Computed values

| Formula | Symmetry | Case | Functional | Remark | Calculated G0W0 direct quasiparticle gap [eV] |
|---|---|---|---|---|---|
| NaO2Sb | Pca21 | gap: G0W0 | G0W0 from r2SCAN | - | 5.25 |
| Er3F15INa2O3Rb5 | P3m1 | gap: G0W0 | G0W0 from r2SCAN | 4f levels left out | 8.30 |
| Na2CaNb4O8 | Cmce | - | G0W0 from r2SCAN | - | 2.30 |
| Cl3RbZn | Cmcm | gap: G0W0 | G0W0 from r2SCAN | - | 7.44 |